First-principles data

Formula & Theory & Remark & Result \\
\hline
gas-phase dissociative electron attachment e⁻ + Te(vinyl)2 → Te(vinyl) + C2H3⁻ & ωB97M-V//ωB97X-D3(BJ) & not checked against measurements & thermodynamic threshold energy at 0 K 1.87 eV \\
V_Zr defect in a suspended 1T-ZrS$_2$ monolayer & rev-vdW-DF2 & - & stable charge state at midgap Fermi level 0.00 e \\